DFT results

Ti₃N₂(11-23) in R-3c
functional: r2SCAN meta-GGA
surface energy γ: 2.2 J/m2

CaNi₄O₈(0001) in R-3m
functional: r²SCAN+U
surface energy γ: 0.9 J/m2